Relaxed structures from a DFT study of interstitial H in amorphous In-Si-Zn oxide (In:Si:Zn = 3:1:2)

They can include metastable forms and reference structures, such as a clean host or a free molecule. Learned potentials proposed many of the starting structures, and made any amorphous part.

A periodic cell (HIn30O85Si10Zn20, charge +1), relaxed in r2SCAN:
146
Lattice="12.1842 0 0 0 12.1842 0 0 0 12.1842" pbc="T T T"
O 4.381 10.495 0.049
O 9.279 4.058 0.095
Si 9.564 2.448 0.217
O 9.075 10.386 0.172
In 11.207 10.564 0.187
O 1.361 7.477 0.536
Si 2.891 10.93 0.581
O 2.997 0.369 0.735
In 1.882 3.896 0.742
In 7.875 5.69 0.675
O 9.163 7.655 0.781
O 0.158 0.062 1.03
O 3.781 2.987 0.957
O 5.891 6.58 1.003
In 11.399 7.332 1.027
Zn 4.819 4.718 1.104
O 0.107 4.909 1.218
O 3.723 8.044 1.268
In 5.958 11.305 1.303
O 3.002 5.553 1.533
O 6.152 1.576 1.725
O 9.162 1.903 1.694
Si 2.438 7.078 1.695
O 6.189 9.107 1.792
In 8.363 9.314 1.848
O 11.553 9.333 1.829
Si 5.237 7.784 1.881
O 2.421 10.378 2.065
Zn 11.928 1.581 2.337
In 3.315 1.356 2.596
O 1.575 2.636 2.567
O 8.483 5.228 2.553
O 5.914 4.135 2.684
O 7.65 11.279 2.702
In 0.52 10.827 2.833
Zn 9.163 0.318 2.851
Si 5.99 2.546 3.03
Zn 9.12 3.478 3.022
O 11.094 6.628 3.01
O 4.751 11.691 2.997
Zn 11.812 4.799 3.069
O 1.828 7.389 3.168
O 11.025 3.012 3.282
O 11.048 12.025 3.301
O 4.903 7.264 3.411
O 8.787 8.539 3.653
Zn 3.42 10.582 3.791
O 4.706 2.163 3.906
O 7.373 2.425 3.955
O 2.079 0.136 4.056
Zn 2.112 3.845 4.055
In 9.123 6.469 4.089
Zn 6.255 11.502 4.23
In 5.647 5.415 4.264
In 11.988 7.844 4.421
O 3.481 5.096 4.706
O 9.298 0.982 4.836
O 0.129 9.957 4.832
O 9.3 4.418 4.905
O 0.498 4.602 4.91
In 3.187 7.259 4.854
O 7.153 6.701 5.022
Zn 11.546 2.997 5.155
O 3.117 9.419 5.223
Si 7.894 1.606 5.285
In 7.723 8.978 5.33
In 10.799 11.607 5.357
Si 1.753 0.936 5.477
O 2.5 2.389 5.5
O 5.97 10.044 5.468
O 0.122 1.257 5.59
O 10.366 7.292 5.623
O 6.826 0.486 5.696
O 1.298 7.422 5.895
O 9.237 10.313 6.077
O 5.721 4.519 6.211
Si 9.051 4.061 6.425
O 8.13 2.673 6.533
In 3.845 3.713 6.481
Zn 1.01 5.597 6.532
In 1.309 9.473 6.597
O 4.431 7.353 6.782
O 1.966 12.168 6.774
In 4.54 9.466 6.902
O 10.528 3.528 6.988
In 6.548 6.345 7.027
O 8.474 5.232 7.345
Zn 9.878 8.122 7.252
O 7.715 8.163 7.28
O 10.996 11.911 7.468
Zn 6.427 11.973 7.483
O 2.594 5.028 7.616
Zn 9.084 11.372 7.646
Zn 0.254 1.014 7.785
O 11.82 8.988 7.903
O 5.742 1.531 7.991
O 2.769 9.724 8.04
O 11.982 5.516 8.077
O 3.423 2.464 8.325
Si 11.4 4.029 8.31
O 5.753 10.431 8.395
Zn 7.577 2.195 8.509
O 0.372 2.893 8.456
O 8.039 0.355 8.718
Zn 7.382 9.328 8.729
Zn 2.529 11.52 8.667
In 3.602 6.656 8.764
Si 4.549 1.537 9.049
O 5.825 6.258 8.969
O 9.722 7.312 9.06
In 11.393 10.623 9.205
O 9.169 10.172 9.296
In 2.157 3.763 9.4
In 8.761 5.414 9.448
In 11.827 7.357 9.441
O 0.835 12.114 9.393
O 7.463 3.746 9.502
O 4.005 0.117 9.615
O 10.429 4.09 9.605
O 1.686 7.227 9.7
In 5.673 4.5 10.162
O 3.702 4.98 10.192
O 4.257 8.141 10.231
Zn 5.365 10.658 10.438
O 5.038 2.293 10.453
Zn 6.04 7.532 10.631
O 7.019 9.208 10.632
H 1.327 5.79 10.733
In 8.552 11.74 10.726
O 11.335 9.132 10.795
O 10.757 11.957 10.803
O 1.093 4.843 10.884
O 7.757 6.491 10.92
In 9.13 8.391 10.923
O 1.799 2.396 11.145
In 0.337 0.917 11.232
In 2.468 8.473 11.166
O 8.613 1.655 11.343
O 10.988 6.554 11.293
In 11.268 4.54 11.592
O 6.55 12.051 11.568
Zn 3.549 1.725 11.662
O 1.83 10.39 11.654
In 6.633 2.052 11.936
O 11.175 2.393 12.074
O 6.361 4.141 12.12

A periodic cell (HIn30O85Si10Zn20, charge +1), relaxed in HSE06:
146
Lattice="12.1842 0 0 0 12.1842 0 0 0 12.1842" pbc="T T T"
O 9.281 4.057 0.081
O 4.393 10.501 0.064
Si 9.562 2.449 0.201
O 9.051 10.399 0.17
In 11.164 10.577 0.176
O 1.361 7.469 0.559
Si 2.898 10.92 0.591
O 2.996 0.357 0.746
In 7.867 5.679 0.673
In 1.885 3.877 0.755
O 9.16 7.671 0.766
O 0.136 0.049 1.01
O 3.773 2.979 0.955
O 5.896 6.567 1.025
In 11.391 7.359 1.029
Zn 4.819 4.705 1.112
O 0.12 4.862 1.218
O 3.724 8.027 1.274
In 5.959 11.3 1.308
O 2.997 5.54 1.538
O 6.165 1.591 1.716
O 9.185 1.903 1.68
Si 2.44 7.062 1.708
O 6.183 9.094 1.783
In 8.342 9.307 1.834
O 11.539 9.349 1.803
Si 5.238 7.772 1.89
O 2.408 10.386 2.075
Zn 11.938 1.581 2.358
O 8.514 5.231 2.531
In 3.315 1.346 2.596
O 1.587 2.622 2.576
O 5.911 4.143 2.701
O 7.65 11.272 2.687
Zn 9.158 0.323 2.846
In 0.502 10.808 2.811
Si 5.989 2.551 3.021
Zn 9.126 3.475 3.019
O 11.101 6.648 3.001
O 4.762 11.68 2.996
Zn 11.809 4.81 3.066
O 1.836 7.379 3.177
O 11.026 3.024 3.283
O 11.064 12.026 3.299
O 4.901 7.26 3.418
O 8.732 8.521 3.635
Zn 3.405 10.601 3.802
O 4.705 2.158 3.88
O 7.371 2.435 3.945
O 2.116 0.15 4.087
Zn 2.121 3.849 4.065
In 9.098 6.474 4.074
Zn 6.263 11.496 4.234
In 5.632 5.413 4.28
In 11.985 7.84 4.423
O 3.483 5.118 4.724
O 9.306 1.017 4.814
O 0.138 9.944 4.824
O 9.302 4.442 4.912
O 0.504 4.612 4.905
In 3.189 7.267 4.854
O 7.144 6.676 5.03
Zn 11.546 3.013 5.154
O 3.123 9.407 5.223
Si 7.9 1.621 5.272
In 7.761 9.01 5.341
In 10.811 11.633 5.343
Si 1.769 0.97 5.485
O 2.518 2.42 5.506
O 5.992 10.045 5.492
O 0.139 1.277 5.566
O 10.341 7.321 5.59
O 6.836 0.504 5.686
O 1.29 7.415 5.88
O 9.188 10.432 5.999
O 5.699 4.532 6.226
Si 9.052 4.076 6.426
O 8.133 2.688 6.52
In 3.834 3.74 6.505
Zn 1.009 5.595 6.539
In 1.296 9.431 6.602
O 1.974 0.069 6.81
O 4.426 7.362 6.804
In 4.538 9.464 6.893
O 10.524 3.542 6.994
In 6.545 6.349 7.027
Zn 9.861 7.959 7.287
O 7.749 8.159 7.266
O 8.477 5.237 7.359
O 11.032 11.896 7.446
Zn 6.421 11.978 7.472
O 2.587 5.035 7.633
Zn 9.116 11.398 7.632
Zn 0.28 1.01 7.789
O 11.835 8.967 7.93
O 5.727 1.525 7.992
O 2.764 9.75 7.998
O 11.97 5.528 8.075
O 3.433 2.485 8.344
Si 11.399 4.041 8.315
O 5.752 10.426 8.388
Zn 7.561 2.194 8.482
O 0.369 2.906 8.454
O 8.033 0.355 8.705
Zn 7.396 9.348 8.704
Zn 2.517 11.526 8.668
In 3.603 6.647 8.779
O 5.832 6.244 8.963
Si 4.545 1.54 9.056
O 9.731 7.274 9.106
In 11.384 10.612 9.199
O 9.171 10.189 9.271
In 2.153 3.759 9.411
O 0.817 12.094 9.414
O 7.448 3.736 9.494
In 8.752 5.381 9.469
In 11.837 7.364 9.482
O 4 0.122 9.611
O 10.436 4.102 9.611
O 1.688 7.228 9.725
In 5.673 4.491 10.16
O 3.712 4.966 10.176
O 4.249 8.108 10.241
Zn 5.372 10.688 10.436
O 5.04 2.278 10.462
Zn 6.048 7.529 10.607
O 7.05 9.182 10.607
H 1.329 5.777 10.737
In 8.55 11.745 10.708
O 11.294 9.137 10.799
O 10.74 11.952 10.788
O 1.098 4.835 10.885
O 7.758 6.465 10.928
In 9.115 8.389 10.924
O 1.784 2.384 11.149
In 0.318 0.913 11.229
In 2.486 8.441 11.2
O 8.597 1.653 11.347
O 11.027 6.55 11.325
In 11.278 4.539 11.603
O 6.556 12.041 11.572
Zn 3.532 1.716 11.664
O 1.865 10.355 11.66
In 6.631 2.048 11.934
O 11.163 2.392 12.035
O 6.355 4.132 12.113

A periodic cell (In30O85Si10Zn20), relaxed in r2SCAN:
145
Lattice="12.1842 0 0 0 12.1842 0 0 0 12.1842" pbc="T T T"
O 9.314 4.046 0.081
O 4.389 10.505 0.081
Si 9.542 2.432 0.219
In 11.169 10.575 0.265
O 9.071 10.587 0.36
O 1.356 7.433 0.478
In 7.929 5.683 0.644
Si 2.888 10.913 0.589
O 2.961 0.355 0.722
In 1.939 3.809 0.778
O 5.908 6.671 0.808
O 9.116 7.712 0.784
O 3.826 2.914 0.891
O 0.179 0.051 1.037
In 11.389 7.387 1
Zn 4.832 4.68 1.054
O 0.206 4.844 1.153
O 3.707 8.032 1.209
In 5.967 11.362 1.308
O 3.048 5.522 1.474
Si 2.443 7.035 1.629
O 6.142 1.587 1.73
O 9.1 1.905 1.692
Si 5.236 7.794 1.797
O 6.154 9.136 1.771
In 8.312 9.339 1.855
O 11.605 9.32 1.916
O 2.433 10.379 2.084
Zn 11.907 1.582 2.301
O 8.449 5.225 2.543
In 3.341 1.316 2.58
O 1.605 2.593 2.573
O 5.9 4.155 2.662
Zn 9.144 0.302 2.834
O 7.614 11.29 2.752
In 0.55 10.873 2.872
Si 5.968 2.565 3.025
Zn 9.101 3.468 3.018
Zn 11.85 4.797 3
O 11.097 6.605 2.954
O 4.759 11.708 3.018
O 1.836 7.34 3.103
O 11.019 3.031 3.22
O 4.932 7.211 3.306
O 11.034 12.034 3.282
O 8.778 8.53 3.637
Zn 3.438 10.587 3.8
O 4.67 2.21 3.889
O 7.33 2.44 3.969
Zn 2.138 3.832 4.038
O 2.119 0.138 4.098
In 9.125 6.464 4.063
In 5.678 5.426 4.263
In 11.977 7.913 4.309
Zn 6.279 11.459 4.259
O 3.494 5.119 4.677
O 9.287 1.038 4.809
O 0.502 4.589 4.837
In 3.191 7.26 4.796
O 0.153 9.985 4.848
O 9.284 4.408 4.886
O 7.172 6.704 5.037
Zn 11.525 3 5.106
O 3.14 9.382 5.187
Si 7.863 1.597 5.283
In 7.849 8.97 5.399
In 10.809 11.669 5.36
Si 1.75 0.99 5.484
O 0.112 1.258 5.507
O 2.489 2.446 5.502
O 6.047 10.001 5.496
O 10.371 7.352 5.55
O 6.812 0.473 5.718
O 1.275 7.419 5.796
O 9.184 10.474 6.014
O 5.717 4.555 6.217
Si 9.039 4.022 6.403
Zn 0.988 5.604 6.45
O 8.075 2.669 6.53
In 3.817 3.803 6.489
In 1.274 9.38 6.645
O 1.964 0.136 6.838
O 4.461 7.363 6.764
O 10.502 3.418 6.927
In 4.568 9.47 6.861
In 6.576 6.356 7.051
O 8.5 5.212 7.324
Zn 10.087 7.897 7.324
O 7.83 8.115 7.332
Zn 6.448 11.914 7.528
O 11.051 11.856 7.486
O 2.569 5.137 7.59
Zn 9.151 11.337 7.698
Zn 0.27 0.969 7.828
O 11.853 5.455 7.865
O 11.809 8.934 7.915
O 2.813 9.825 7.948
O 5.696 1.448 8.004
Si 11.393 3.948 8.241
O 3.487 2.68 8.35
O 0.401 2.853 8.363
O 5.758 10.366 8.445
Zn 7.544 2.143 8.513
O 8.046 0.314 8.733
Zn 2.539 11.56 8.659
In 3.628 6.727 8.751
Zn 7.419 9.275 8.767
O 5.8 6.296 8.994
Si 4.514 1.63 9.052
O 9.899 7.145 9.091
O 9.193 10.116 9.346
In 11.427 10.498 9.274
O 7.393 3.733 9.439
In 2.096 3.912 9.414
In 8.791 5.305 9.432
O 1.773 7.571 9.416
O 0.83 12.05 9.445
O 10.405 3.963 9.528
In 12.013 6.905 9.597
O 3.803 0.337 9.708
In 5.628 4.512 10.155
O 3.666 5.098 10.255
O 4.343 8.292 10.302
O 5.06 2.364 10.443
O 0.718 5.053 10.384
Zn 5.314 10.201 10.493
O 7.089 9.11 10.685
Zn 6.062 7.438 10.815
In 8.542 11.712 10.767
O 10.757 11.91 10.807
O 7.822 6.426 10.878
In 9.233 8.244 10.877
O 11.322 9.067 10.95
In 2.447 8.461 11.139
In 0.325 0.9 11.228
O 1.736 2.494 11.163
O 8.607 1.665 11.32
O 10.841 6.483 11.407
Zn 3.489 1.64 11.556
In 11.333 4.454 11.556
O 6.56 12.064 11.594
O 1.835 10.364 11.671
In 6.614 2.042 11.924
O 11.159 2.328 12.125
O 6.387 4.154 12.105

A periodic cell (In30O85Si10Zn20), relaxed in HSE06:
145
Lattice="12.1842 0 0 0 12.1842 0 0 0 12.1842" pbc="T T T"
O 9.321 4.053 0.084
O 4.407 10.502 0.098
Si 9.544 2.44 0.206
In 11.119 10.603 0.252
O 9.04 10.617 0.374
O 1.362 7.422 0.492
In 7.928 5.674 0.641
Si 2.902 10.898 0.597
O 2.965 0.337 0.736
In 1.948 3.769 0.799
O 5.921 6.669 0.803
O 9.123 7.731 0.77
O 3.829 2.89 0.891
O 0.152 0.052 1.02
In 11.386 7.424 1.006
Zn 4.835 4.657 1.063
O 0.227 4.797 1.147
O 3.714 8.013 1.212
In 5.977 11.358 1.314
O 3.049 5.503 1.463
Si 2.454 7.014 1.632
O 6.165 1.603 1.733
O 9.135 1.906 1.683
Si 5.244 7.782 1.797
O 6.158 9.124 1.768
In 8.303 9.333 1.847
O 11.583 9.348 1.876
O 2.419 10.379 2.088
Zn 11.917 1.576 2.335
O 8.481 5.238 2.528
In 3.353 1.299 2.583
O 1.626 2.574 2.588
O 5.909 4.163 2.679
Zn 9.139 0.302 2.826
In 0.53 10.849 2.846
O 7.612 11.281 2.753
O 11.111 6.629 2.949
Si 5.975 2.571 3.025
Zn 9.114 3.473 3.014
Zn 11.854 4.811 2.99
O 4.767 11.7 3.013
O 1.851 7.319 3.102
O 11.029 3.043 3.226
O 4.94 7.197 3.301
O 11.047 12.028 3.291
O 8.728 8.519 3.632
Zn 3.421 10.599 3.804
O 4.674 2.211 3.871
O 7.334 2.444 3.969
O 2.149 0.145 4.12
Zn 2.154 3.827 4.052
In 9.105 6.472 4.063
In 5.669 5.423 4.279
In 11.971 7.893 4.338
Zn 6.28 11.457 4.265
O 3.501 5.136 4.693
O 9.283 1.031 4.798
O 0.519 4.6 4.827
In 3.192 7.264 4.785
O 0.162 9.964 4.828
O 9.285 4.424 4.888
O 7.161 6.686 5.044
Zn 11.538 3.02 5.11
O 3.161 9.363 5.18
Si 7.868 1.6 5.277
In 7.858 8.984 5.407
In 10.814 11.672 5.356
Si 1.764 1.008 5.489
O 0.129 1.273 5.488
O 2.511 2.459 5.514
O 10.349 7.366 5.541
O 6.059 10.01 5.524
O 6.818 0.483 5.719
O 1.279 7.42 5.791
O 9.19 10.486 6.007
O 5.7 4.567 6.231
Si 9.043 4.031 6.401
O 8.089 2.672 6.519
In 3.813 3.822 6.508
Zn 1 5.601 6.452
In 1.272 9.369 6.637
O 4.459 7.366 6.793
O 1.963 0.18 6.856
O 10.504 3.437 6.929
In 4.566 9.459 6.859
In 6.57 6.359 7.055
O 8.492 5.21 7.323
Zn 10.095 7.901 7.331
O 7.829 8.113 7.321
Zn 6.429 11.912 7.533
O 11.055 11.869 7.466
O 2.57 5.14 7.602
Zn 9.165 11.363 7.696
Zn 0.271 0.977 7.826
O 11.85 5.465 7.853
O 11.81 8.966 7.901
O 2.804 9.847 7.911
O 5.67 1.439 8.004
Si 11.392 3.965 8.248
O 3.497 2.706 8.364
O 0.391 2.864 8.367
O 5.745 10.35 8.443
Zn 7.519 2.147 8.488
O 8.027 0.316 8.726
Zn 2.517 11.566 8.662
In 3.63 6.718 8.764
Zn 7.421 9.283 8.757
O 5.805 6.283 9.002
Si 4.503 1.638 9.059
O 9.913 7.137 9.101
O 9.179 10.134 9.339
In 11.409 10.504 9.273
O 7.379 3.738 9.421
In 2.095 3.908 9.423
In 8.779 5.297 9.42
O 1.768 7.558 9.435
O 10.397 3.987 9.525
O 0.802 12.045 9.457
In 12.018 6.878 9.597
O 3.768 0.364 9.71
In 5.623 4.494 10.148
O 3.67 5.087 10.239
O 0.686 5.026 10.346
O 4.33 8.264 10.318
O 5.067 2.355 10.447
Zn 5.309 10.133 10.501
O 7.097 9.077 10.672
Zn 6.074 7.41 10.818
In 8.529 11.727 10.762
O 10.73 11.923 10.794
O 7.853 6.408 10.883
In 9.24 8.23 10.87
O 11.285 9.102 10.949
In 0.3 0.907 11.223
O 1.729 2.487 11.173
In 2.442 8.437 11.153
O 8.589 1.681 11.324
O 10.887 6.501 11.425
Zn 3.474 1.614 11.552
In 11.335 4.466 11.568
O 6.571 12.076 11.62
O 1.874 10.341 11.669
In 6.609 2.042 11.932
O 11.149 2.341 12.077
O 6.381 4.151 12.095

A periodic cell (HIn30O85Si10Zn20, charge +1), relaxed in r2SCAN:
146
Lattice="12.1842 0 0 0 12.1842 0 0 0 12.1842" pbc="T T T"
O 9.34 4.061 0.127
O 4.41 10.5 0.097
Si 9.578 2.446 0.227
O 9.092 10.447 0.305
In 11.203 10.567 0.278
O 1.401 7.424 0.493
Si 2.908 10.914 0.594
O 2.954 0.358 0.729
In 7.932 5.657 0.652
O 9.185 7.657 0.819
In 1.96 3.783 0.854
O 5.93 6.62 0.883
O 3.856 2.892 0.955
In 11.429 7.349 0.972
O 0.168 0.072 1.068
Zn 4.86 4.668 1.108
O 0.207 4.855 1.063
O 3.759 8.028 1.254
In 6.022 11.3 1.314
O 3.065 5.512 1.513
Si 2.491 7.039 1.644
O 9.204 1.885 1.71
O 6.217 1.562 1.77
Si 5.279 7.772 1.843
O 6.232 9.094 1.811
In 8.4 9.288 1.917
O 11.648 9.287 1.919
O 2.453 10.365 2.084
Zn 11.911 1.55 2.398
In 3.384 1.308 2.602
O 1.622 2.581 2.61
O 8.458 5.199 2.56
O 5.938 4.115 2.701
O 7.665 11.239 2.78
Zn 9.163 0.293 2.86
In 0.581 10.87 2.874
Zn 9.145 3.457 3.048
Zn 11.867 4.756 2.955
O 11.122 6.584 2.976
O 4.783 11.686 2.996
Si 6.031 2.529 3.068
O 1.876 7.348 3.121
O 11.056 3.02 3.293
O 11.041 11.975 3.315
O 4.966 7.214 3.363
O 8.919 8.526 3.741
Zn 3.468 10.567 3.799
O 4.743 2.145 3.937
O 7.409 2.408 4.001
O 2.129 0.118 4.086
Zn 2.16 3.828 4.065
In 9.142 6.433 4.062
In 12.126 7.882 4.226
In 5.712 5.409 4.272
Zn 6.269 11.523 4.265
O 3.529 5.103 4.691
O 0.54 4.634 4.814
In 3.245 7.254 4.835
O 0.158 9.936 4.845
O 9.292 0.9 4.871
O 9.344 4.433 4.919
O 7.205 6.722 5.032
Zn 11.57 3.062 5.217
O 3.148 9.391 5.208
Si 7.914 1.575 5.337
In 7.726 8.944 5.363
In 10.838 11.599 5.389
Si 1.753 0.968 5.477
O 0.121 1.254 5.489
O 2.515 2.416 5.505
O 5.997 10.029 5.46
O 10.483 7.255 5.701
O 6.838 0.464 5.765
O 1.308 7.424 5.806
O 5.752 4.543 6.217
O 9.335 10.172 6.209
H 10.838 6.521 6.255
In 3.863 3.759 6.483
Si 9.128 4.031 6.452
Zn 1.081 5.581 6.455
O 8.169 2.659 6.555
In 1.309 9.405 6.634
O 1.945 0.083 6.816
O 4.473 7.373 6.775
In 4.565 9.486 6.893
O 10.587 3.494 6.988
In 6.567 6.335 7.065
O 8.492 5.238 7.296
O 7.701 8.154 7.323
Zn 9.918 8.425 7.347
O 11.05 11.881 7.49
O 2.62 5.115 7.584
O 11.711 5.634 7.645
Zn 6.454 11.953 7.587
Zn 9.155 11.381 7.714
Zn 0.23 1.054 7.797
O 11.837 8.992 7.946
O 5.752 1.492 8.047
O 2.804 9.818 7.994
O 3.524 2.65 8.343
O 0.451 2.908 8.273
Si 11.527 4.144 8.395
O 5.743 10.397 8.453
Zn 7.61 2.199 8.558
Zn 2.524 11.594 8.646
O 8.075 0.351 8.751
In 3.618 6.717 8.761
Zn 7.394 9.302 8.793
O 5.77 6.281 9.018
O 9.791 7.312 9.035
Si 4.547 1.616 9.075
O 9.196 10.142 9.346
In 11.455 10.583 9.303
O 7.36 3.802 9.433
In 2.135 3.857 9.395
In 8.749 5.405 9.386
In 11.907 7.087 9.392
O 0.826 12.141 9.445
O 10.284 4.01 9.48
O 1.747 7.475 9.453
O 3.835 0.309 9.698
O 0.368 4.863 9.8
In 5.591 4.503 10.19
O 3.606 5.081 10.292
O 4.317 8.283 10.308
O 5.048 2.352 10.484
Zn 5.28 10.209 10.492
O 7.061 9.134 10.695
Zn 6.062 7.448 10.786
In 8.559 11.728 10.788
O 7.829 6.47 10.909
In 9.225 8.311 10.919
O 11.362 9.109 10.923
O 10.76 11.933 10.854
In 2.404 8.47 11.113
O 1.753 2.562 11.189
In 0.34 0.934 11.26
O 8.613 1.684 11.348
O 10.953 6.529 11.308
In 11.306 4.486 11.458
Zn 3.498 1.656 11.591
O 6.594 12.063 11.624
O 1.846 10.379 11.673
In 6.622 2.035 11.96
O 11.18 2.377 12.056
O 6.386 4.142 12.124

A periodic cell (HIn30O85Si10Zn20, charge +1), relaxed in r2SCAN:
146
Lattice="12.1842 0 0 0 12.1842 0 0 0 12.1842" pbc="T T T"
Si 9.521 2.411 0.118
In 11.23 10.532 0.179
O 1.344 7.456 0.49
Si 2.861 10.957 0.522
O 9.144 10.862 0.556
O 2.989 0.391 0.701
In 7.846 5.646 0.672
O 9.123 7.752 0.816
In 1.899 3.858 0.863
O 0.187 0.058 1.003
O 3.804 2.971 1.003
O 5.897 6.558 1.029
Zn 4.832 4.705 1.137
In 11.39 7.354 1.128
O 3.706 8.025 1.24
O 0.154 4.898 1.257
In 5.912 11.32 1.275
O 3.018 5.544 1.508
O 9.105 1.87 1.586
O 6.169 1.578 1.669
Si 2.419 7.057 1.66
O 6.107 9.11 1.773
In 8.259 9.334 1.829
Si 5.207 7.759 1.882
O 11.593 9.343 1.852
O 2.409 10.38 1.996
Zn 9.203 0.015 2.199
Zn 11.879 1.581 2.283
O 8.622 5.165 2.458
In 3.359 1.343 2.605
O 1.581 2.577 2.605
O 5.984 4.131 2.695
O 7.558 11.264 2.696
In 0.514 10.895 2.806
Si 6.053 2.524 3.001
Zn 9.106 3.38 2.983
O 4.765 11.71 2.999
Zn 11.802 4.816 3.124
O 11.09 6.65 3.095
O 1.804 7.366 3.123
O 11.008 3.027 3.196
O 10.937 12.058 3.19
O 4.864 7.224 3.406
O 8.672 8.49 3.611
Zn 3.458 10.524 3.662
O 4.777 2.152 3.89
O 7.466 2.377 3.889
O 2.062 0.098 3.995
In 9.041 6.443 4.02
Zn 2.021 3.769 4.126
Zn 6.313 11.498 4.245
In 5.571 5.366 4.296
In 11.89 7.941 4.498
O 3.405 5.06 4.713
In 3.127 7.238 4.821
O 0.108 10.036 4.773
O 9.3 4.46 4.926
O 0.41 4.508 4.953
O 7.123 6.603 5.044
O 9.527 1.344 5.137
Zn 11.316 2.883 5.119
O 3.232 9.402 5.125
Si 7.98 1.677 5.301
In 10.744 11.749 5.272
Si 1.742 0.887 5.422
In 7.917 8.989 5.427
O 0.13 1.228 5.531
O 2.537 2.305 5.503
O 10.167 7.438 5.596
O 6.131 10.095 5.587
O 6.953 0.508 5.664
O 1.256 7.499 5.863
O 9.125 10.598 5.911
O 5.628 4.516 6.261
Si 9 4.085 6.436
In 1.504 9.763 6.384
O 7.931 2.822 6.523
In 3.755 3.726 6.53
Zn 0.966 5.633 6.475
O 1.946 12.039 6.669
O 4.42 7.34 6.761
In 4.666 9.434 6.884
O 10.418 3.426 6.998
In 6.465 6.33 7.041
Zn 9.643 7.244 7.339
O 7.723 8.093 7.347
O 8.524 5.295 7.4
O 11.054 11.832 7.437
Zn 6.468 11.909 7.411
O 2.525 5.095 7.62
Zn 9.133 11.42 7.617
Zn 0.201 1 7.766
O 5.632 1.43 7.938
O 11.827 5.465 7.91
O 2.932 9.79 7.934
O 0.165 9.201 7.964
Si 11.355 3.952 8.262
Zn 7.461 2.142 8.428
O 3.357 2.527 8.37
O 0.366 2.859 8.36
H 0.851 8.693 8.491
O 5.832 10.407 8.484
O 8.013 0.341 8.693
Zn 2.493 11.472 8.677
In 3.556 6.709 8.754
Zn 7.479 9.335 8.787
Si 4.478 1.552 9.028
O 5.775 6.27 8.991
O 9.897 7.028 9.17
O 9.237 10.197 9.236
In 11.405 10.581 9.221
In 2.048 3.86 9.441
O 1.65 7.624 9.431
O 0.857 12.166 9.381
O 7.299 3.661 9.472
O 3.923 0.149 9.635
O 10.421 3.964 9.588
In 8.724 5.16 9.588
In 11.981 6.782 9.745
In 5.564 4.53 10.181
O 3.603 5.053 10.232
O 4.268 8.129 10.259
O 4.989 2.298 10.432
Zn 5.243 10.87 10.361
O 0.723 5.016 10.496
Zn 6.08 7.594 10.612
O 7.304 9.103 10.719
In 8.565 11.683 10.714
O 11.261 9.06 10.838
O 10.789 11.919 10.784
O 7.74 6.394 10.918
In 9.244 8.14 10.902
In 0.352 0.922 11.215
O 8.592 1.616 11.234
O 1.741 2.522 11.226
In 2.473 8.465 11.17
O 10.813 6.473 11.522
O 6.532 12.026 11.518
O 1.804 10.404 11.597
Zn 3.511 1.786 11.661
In 11.315 4.446 11.658
In 6.624 2.042 11.862
O 11.146 2.33 12.078
O 9.232 4.014 12.128
O 6.326 4.124 12.103
O 4.352 10.519 12.168
